First-principles data

We ran r2SCAN meta-GGA on Cu2In2SiS6 (Cc, #9) and found that its electron effective mass m_n* (density of states) is 0.23 m₀, its effective density of states at the conduction band edge at 300 K is 2.7e+18 per cm³, its CB1–CB2 separation is 0.75 eV, its valence-band hole effective mass is 2.0 m₀, its valence-band density-of-states effective mass is 2.1 m₀ and its N_v at 300 K is 7.6e+19 per cm³. When SbO2(OH) (Fdd2, #43) is calculated with r2SCAN meta-GGA, the electron effective mass m_n* (density of states) is 0.32 m₀, the effective density of states at the conduction band edge at 300 K is 4.6e+18 per cm³, the CB1–CB2 separation is 4.14 eV, the valence-band hole effective mass is 8.5 m₀, the valence-band density-of-states effective mass is 14 m₀ and the N_v at 300 K is 1.3e+21 per cm³. When Ag2MgSiS4 (I-4, #82) is calculated with r2SCAN meta-GGA, the electron effective mass m_n* (density of states) is 0.26 m₀, the effective density of states at the conduction band edge at 300 K is 3.3e+18 per cm³, the CB1–CB2 separation is 0.76 eV, the valence-band hole effective mass is 1.5 m₀, the valence-band density-of-states effective mass is 3.4 m₀ and the N_v at 300 K is 1.6e+20 per cm³. We ran r2SCAN meta-GGA on Na2H2S (I4/mmm, #139) and found that its electron effective mass m_n* (density of states) is 1.3 m₀, its effective density of states at the conduction band edge at 300 K is 3.5e+19 per cm³, its CB1–CB2 separation is 1.55 eV, its valence-band hole effective mass is 2.1 m₀, its valence-band density-of-states effective mass is 13 m₀ and its N_v at 300 K is 1.1e+21 per cm³. When Fr2NbSCl5 (I4mm, #107) is calculated with r2SCAN+rVV10, the electron effective mass m_n* (density of states) is 2.8 m₀, the effective density of states at the conduction band edge at 300 K is 1.2e+20 per cm³, the CB1–CB2 separation is 0.68 eV, the valence-band hole effective mass is 3.4 m₀, the valence-band density-of-states effective mass is 6.3 m₀ and the N_v at 300 K is 4e+20 per cm³. When NaScMo2O8 (P-3m1, #164) is calculated with r2SCAN meta-GGA, the electron effective mass m_n* (density of states) is 3.5 m₀, the effective density of states at the conduction band edge at 300 K is 1.6e+20 per cm³, the CB1–CB2 separation is 0.00 eV, the valence-band hole effective mass is 3.8 m₀, the valence-band density-of-states effective mass is 6.7 m₀ and the N_v at 300 K is 4.3e+20 per cm³. We ran r2SCAN+U on Li2CrTc3O8 (R3m, #160) and found that its electron effective mass m_n* (density of states) is 5.8 m₀, its effective density of states at the conduction band edge at 300 K is 3.5e+20 per cm³, its spacing of the two lowest conduction bands in the spin channel of the CBM is 0.00 eV, its spin splitting between the conduction band edges is 0.40 eV, its valence-band hole effective mass is 1.1 m₀ and its valence-band density-of-states effective mass is 0.70 m₀. We ran r2SCAN meta-GGA on CuPd2O5 (C2/c, #15) and found that its electron effective mass m_n* (density of states) is 1.6 m₀, its effective density of states at the conduction band edge at 300 K is 5.2e+19 per cm³, its spacing of the two lowest conduction bands in the spin channel of the CBM is 0.04 eV, its valence-band hole effective mass is 3.0 m₀, its valence-band density-of-states effective mass is 3.9 m₀ and its N_v at 300 K is 2e+20 per cm³. When YOF (Fddd) is calculated with r2SCAN meta-GGA, the electron effective mass m_n* (density of states) is 0.57 m₀, the effective density of states at the conduction band edge at 300 K is 1.1e+19 per cm³, the CB1–CB2 separation is 0.75 eV, the valence-band hole effective mass is 2.2 m₀, the valence-band density-of-states effective mass is 4.5 m₀ and the N_v at 300 K is 2.4e+20 per cm³. When C18H16BNO4 (Cc, #9) is calculated with r2SCAN+rVV10, the electron effective mass m_n* (density of states) is 18 m₀, the effective density of states at the conduction band edge at 300 K is 1.9e+21 per cm³, the CB1–CB2 separation is 0.00 eV, the valence-band density-of-states effective mass is 19 m₀, the N_v at 300 K is 2.1e+21 per cm³ and the energy separation ΔE to the next valence band is 0.00 eV. We ran r2SCAN meta-GGA on In(SeO3)F (P-1, #2) and found that its electron effective mass m_n* (density of states) is 0.84 m₀, its effective density of states at the conduction band edge at 300 K is 1.9e+19 per cm³, its CB1–CB2 separation is 1.00 eV, its valence-band hole effective mass is 2.7 m₀, its valence-band density-of-states effective mass is 4.3 m₀ and its N_v at 300 K is 2.3e+20 per cm³. When SrOs2F11 (I4/mcm, #140) is calculated with r2SCAN meta-GGA, the electron effective mass m_n* (density of states) is 30 m₀, the effective density of states at the conduction band edge at 300 K is 4.1e+21 per cm³, the spacing of the two lowest conduction bands in the spin channel of the CBM is 0.00 eV, the spin splitting between the conduction band edges is 1.79 eV, the valence-band hole effective mass is 9.5 m₀ and the valence-band density-of-states effective mass is 5.3 m₀. We ran r2SCAN+rVV10 on C30H18N4 (P-1) and found that its electron effective mass m_n* (density of states) is 4.8 m₀, its effective density of states at the conduction band edge at 300 K is 2.6e+20 per cm³, its CB1–CB2 separation is 1.87 eV, its valence-band hole effective mass is 41 m₀, its valence-band density-of-states effective mass is 17 m₀ and its N_v at 300 K is 1.8e+21 per cm³. When benavidesite (Pb4MnSb6S14) is calculated with r2SCAN meta-GGA, the electron effective mass m_n* (density of states) is 0.82 m₀, the effective density of states at the conduction band edge at 300 K is 1.9e+19 per cm³, the spacing of the two lowest conduction bands in the spin channel of the CBM is 0.00 eV, the valence-band hole effective mass is 3.6 m₀, the valence-band density-of-states effective mass is 3.2 m₀ and the N_v at 300 K is 1.5e+20 per cm³. We ran r2SCAN+U+rVV10 on MnHfCl6 (R-3, #148) and found that its electron effective mass m_n* (density of states) is 7.9 m₀, its effective density of states at the conduction band edge at 300 K is 5.6e+20 per cm³, its spacing of the two lowest conduction bands in the spin channel of the CBM is 0.01 eV, its valence-band hole effective mass is 5.2 m₀, its valence-band density-of-states effective mass is 8.3 m₀ and its N_v at 300 K is 6e+20 per cm³. When Tl3CePm2S6 (C2/m, #12) is calculated with r2SCAN+rVV10, the electron effective mass m_n* (density of states) is 6.1 m₀, the effective density of states at the conduction band edge at 300 K is 3.7e+20 per cm³, the spacing of the two lowest conduction bands in the spin channel of the CBM is 0.00 eV, the spin splitting between the conduction band edges is 0.15 eV, the valence-band density-of-states effective mass is 20 m₀ and the N_v at 300 K is 2.2e+21 per cm³. When SrNbF7 (P2_1/m, #11) is calculated with r2SCAN meta-GGA, the electron effective mass m_n* (density of states) is 21 m₀, the effective density of states at the conduction band edge at 300 K is 2.4e+21 per cm³, the CB1–CB2 separation is 0.00 eV, the valence-band hole effective mass is 5.8 m₀, the valence-band density-of-states effective mass is 5.7 m₀ and the N_v at 300 K is 3.4e+20 per cm³. We ran r2SCAN meta-GGA on Rb2HgF6 (Fm-3m, #225) and found that its electron effective mass m_n* (density of states) is 3.9 m₀, its effective density of states at the conduction band edge at 300 K is 1.9e+20 per cm³, its spacing of the two lowest conduction bands in the spin channel of the CBM is 0.13 eV, its valence-band hole effective mass is 7.1 m₀, its valence-band density-of-states effective mass is 7.7 m₀ and its N_v at 300 K is 5.3e+20 per cm³. We ran r2SCAN+rVV10 on C7H7NO5 (P21/c) and found that its electron effective mass m_n* (density of states) is 4.2 m₀, its effective density of states at the conduction band edge at 300 K is 2.2e+20 per cm³, its CB1–CB2 separation is 0.00 eV, its valence-band hole effective mass is 16 m₀, its valence-band density-of-states effective mass is 9.4 m₀ and its N_v at 300 K is 7.2e+20 per cm³. We ran r2SCAN+rVV10 on YHBr2 (R3m, #160) and found that its electron effective mass m_n* (density of states) is 5.0 m₀, its effective density of states at the conduction band edge at 300 K is 2.8e+20 per cm³, its CB1–CB2 separation is 0.19 eV, its valence-band hole effective mass is 1.3 m₀, its valence-band density-of-states effective mass is 1.6 m₀ and its N_v at 300 K is 5.1e+19 per cm³. We ran r2SCAN meta-GGA on SrNb2O6 (P63/mcm) and found that its electron effective mass m_n* (density of states) is 5.9 m₀, its effective density of states at the conduction band edge at 300 K is 3.6e+20 per cm³, its CB1–CB2 separation is 0.00 eV, its valence-band hole effective mass is 3.1 m₀, its valence-band density-of-states effective mass is 5.5 m₀ and its N_v at 300 K is 3.2e+20 per cm³. We ran r2SCAN+U+rVV10 on TlAuVCl6 (P1) and found that its electron effective mass m_n* (density of states) is 6.1 m₀, its effective density of states at the conduction band edge at 300 K is 3.8e+20 per cm³, its spacing of the two lowest conduction bands in the spin channel of the CBM is 0.16 eV, its spin splitting between the conduction band edges is 1.01 eV, its valence-band hole effective mass is 2.6 m₀ and its valence-band density-of-states effective mass is 2.8 m₀. When LiThNS (P4/nmm, #129) is calculated with r2SCAN meta-GGA, the electron effective mass m_n* (density of states) is 1.2 m₀, the effective density of states at the conduction band edge at 300 K is 3.3e+19 per cm³, the CB1–CB2 separation is 0.13 eV, the valence-band hole effective mass is 1.2 m₀, the valence-band density-of-states effective mass is 5.1 m₀ and the N_v at 300 K is 2.9e+20 per cm³. When Sr2Pd3O8 (R-3m, #166) is calculated with r2SCAN meta-GGA, the electron effective mass m_n* (density of states) is 7.9 m₀, the effective density of states at the conduction band edge at 300 K is 5.6e+20 per cm³, the CB1–CB2 separation is 0.31 eV, the valence-band hole effective mass is 2.7 m₀, the valence-band density-of-states effective mass is 2.9 m₀ and the N_v at 300 K is 1.2e+20 per cm³.